[PBEsol+DMFT] MnFe2PdNi2 in Pmmm, at 3 GPa: highest long-lived on-site d-electron moment in the paramagnetic (PM) phase = 3.032 μB, largest instantaneous d-shell magnetic moment = 3.330 μB
[DFT (LDA)] SnSiO4 in F-43m (remark: doubtful): harmonic mean of the directional hole effective masses = 2.488 mₑ
[MACE-MPA-0 (machine-learned potential)] CrCsTe2 in R3m, -1% isotropic strain within the (0001) plane: atomic volume = 33.1 Å³ per atom
[DFT-PBEsol] Ba2PbS3 in P-3m1: bulk modulus = 51 GPa
[DFT-PBEsol] CuBS2 in P21, -0.75% uniaxial strain along [001]: atomic volume = 15.1 Å³ per atom
[PET-OMat-S+D3(BJ) (machine-learned potential)] SbPOCl8 in Pnma, at 0.5 GPa (remark: without LO-TO splitting): highest Γ-point phonon frequency = 1094 cm-1
[v2-sregTM] Al2Co3Cu in P3m1: electronic density of states near the Fermi level (within about 0.2 eV) = 0.645 states/eV per atom, spin polarization near the Fermi level = -36.61 %, maximum spin magnetic moment on a single atom = 1.482 μB
[PBEsol+DMFT] AgAl5Co in R3m: highest long-lived on-site d-electron moment in the paramagnetic (PM) phase = 0.362 μB, largest instantaneous d-shell magnetic moment = 1.403 μB, quasiparticle mass enhancement factor m*/m_b = 1.426
[optPBE-vdW] SrLiP in P63/mmc, on the lattice of SrLiAs: theoretical minimum vertical band gap = 1.505 eV
[DFT-PBEsol] wurtzite CuH, +2.4% isotropic strain within the (0001) plane: strain perpendicular to the (0001) plane = -3.163 %
[DFT-PBEsol] As6BiK3Se12 in P-3, uniaxial ε_[1-100] = +2%, ε_⊥ = 0 (remark: doubtful): harmonic mean of the directional hole effective masses = 1.367 mₑ
[PET-MAD-S 1.6 (machine-learned potential)] ordered Zn0.6Hg0.4S0.8Te0.2 in Imm2, +0.8% isotropic strain within the (001) plane: total energy per atom referenced to zero strain = 0.615 meV/atom, mean in-plane stress σ_∥ (positive = tensile) = 0.497 GPa
[WC] Pd2Pt2Al in I4/mmm: electronic density of states near the Fermi level (within about 0.2 eV) = 0.983 states/eV per atom
[HSEsol] Gd2Ag2In in P4/mbm, on the lattice of Gd2Ni2In: theoretical energy gap = 0.00 eV
[DFT-PBEsol] ordered Al0.8In0.2P0.4Sb0.6 in Imm2, under uniaxial strain of +0.75% in the [001] direction: harmonic mean of the directional hole effective masses = 0.191 mₑ, total energy per atom referenced to zero strain = 0.264 meV/atom, uniaxial stress (tension positive) = 0.436 GPa
[DFT-HSE06] SnPt4S7Se3 in P3m1: theoretical energy gap = 0.48 eV
[GLLB-SC] CTe2 in R-3m: effective mass of electrons = 0.96 mₑ
[PET-OMat-S (machine-learned potential)] PbSe2Te3Zn4 in I-4m2: lowest zone-centre optic mode frequency (negative when imaginary) = 10.88 cm-1
[DFT-HSE06] B6NP5 in Pmm2, (001) in-plane biaxial strain of +3%, no out-of-plane cell relaxation: energy at which optical absorption first reaches 10 per micrometre = 4.362 eV, R(589 nm) = 23.47 %, n(589 nm) = 2.879, absorption index k at 589 nm = 0.014, n(193 nm) = 4.250, absorption index k at 193 nm = 1.644
[DFT-r2SCAN] ordered Ba0.25Ca0.75O in Cmmm: Debye characteristic temperature from elastic data = 498.9 K
[HSE06+BSE] alpha-TeO2 in P41212, +3% biaxial strain in the (001) plane: binding energy E_bind of the lowest momentum-direct exciton = 0.499 eV, R(589 nm) = 18.48 %, n(589 nm) = 2.508; vs lab value: unstrained TeO2 (P41212): refractive index = 2.26 (at 633 nm)
[DFT-HSE06] CuLiRbSe2 in I-4m2 (remark: doubtful: it includes the strain energy of another functional's geometry): E_form = -0.86 eV/atom
[r2SCANh] Ge4SiC3 in Pmm2: theoretical energy gap = 0.84 eV
[DFT-PBEsol] Mg2TaSe3 in P-3m1 (remark: without LO-TO splitting): highest Γ-point phonon frequency = 319 cm-1
[SevenNet-l3i5 (machine-learned potential)] IrBi2 in C2/m: atomic volume = 26.4 Å³ per atom
[BEEF-vdW] ordered Si1.5Sn0.5C in P3m1, +1.5% isotropic strain within the (0001) plane: theoretical energy gap = 0.00 eV
[DFT-HSE06] HfNbPbTi in P4mm: theoretical energy gap = 0.00 eV
[DFT (LDA)] Ag3Cu3Sb2Sn2 in Pm: E_form = 0.13 eV/atom
[DFT-r2SCAN] C4F2O2Tl in P-1, under uniaxial strain of -1.5% in the [010] direction: theoretical energy gap = 3.04 eV
[DFT-HSE06] Ga2Se3 in Pnma: theoretical minimum vertical band gap = 2.122 eV, 50th-percentile optical transition energy = 6.091 eV; vs lab value: Ga2Se3 (α, sphalerite, F-43m): smallest direct gap = 2.1 eV
[DFT-PBEsol] B4CoCr6Fe in Amm2, -1.6% isotropic strain within the (001) plane: electronic density of states near the Fermi level (within about 0.4 eV) = 0.746 states/eV per atom, total energy per atom referenced to zero strain = 9.444 meV/atom, mean in-plane stress σ_∥ (positive = tensile) = -10.76 GPa
[DFT (LDA)] ordered ScMn2Si0.5Ge0.5C in Amm2: net magnetic moment μ = 0.54 μ_B/atom